First-principles data

PET-MAD-S 1.6 (machine-learned potential) gives a (010)-oriented RhCuAl2 surface in C2/m (film thickness 4.3 Å) a surface energy of 1.85 J/m². HSE06@PBE gives a two-dimensional structure of InGaSe2 in P-3m1 (2 layers thick) a calculated band gap of 1.72 eV. rSCAN predicts that LiF in Fm-3m has a calculated band gap of 10.17 eV. Experiment gives it a band gap of 13.6 eV (direct, at zone centre). DFT (PBE) gives a film, in (110) orientation, of Ta (around 9 angstroms thick, outermost tantalum swapped out for titanium) a density of states within about 0.2 eV of the Fermi level of 1.721 states/eV per atom, a spin polarisation near the Fermi level of 3.60 % and a largest spin moment on one atom of 0.587 μB. SevenNet-l3i5 (machine-learned potential) gives the (10-11) surface of ZrCo6Ge6 in P6/mmm (7.6 Å film) a surface energy of 1.27 J/m². PET-OMat-S (machine-learned potential) predicts that a neutral S-on-Se antisite in ZrSSe in P3m1 (27-atom cell, from the pure elements) (remark: doubtful: it includes the strain energy of another functional's geometry) has a formation energy of -0.35 eV. DFT (r2SCAN) predicts that a Pb-for-In substitution (Pb_{In}) in InGaTe2 in R-3m (1 out of 13) has a lattice constant a of 4.300 Å, a lattice constant c of 20.93 Å, a mean distance from the doped site to its 6 nearest neighbours of 3.167 Å and a change in volume per atom of 0.677 %. PBE+D3(BJ) predicts that a sheet of WMoSe4 in Pmmn (2 layers) has an electron affinity of 3.85 eV. DFT (PBEsol) predicts that a Mn-for-Ga substitution (Mn_{Ga}) (site 3 of 5) in In3Ga5N8 in P3m1 (1 out of 15) (remark: doubtful: two programs disagree under PBEsol) has a substitution energy of 1.70 eV. DFT (PBEsol) gives a (111)-oriented NiSi2 surface in Fm-3m (film thickness 12.4 Å) a work function of 4.59 eV. Experiment gives NiSi2 (Fm-3m) a work function of 5.03 eV. DFT (PBEsol) predicts that the (110) surface of anatase IrO2 in I41/amd (8.2 Å film) has a work function of 6.16 eV. MACE-MPA-0 (machine-learned potential) predicts that a neutral Te antisite on the Cr site (Te_{Cr}) (6-fold site) in a sheet of VCr2SeSTe4 (pure-element reservoirs, 27-atom supercell) (remark: not the ground state) has a formation energy of 1.52 eV.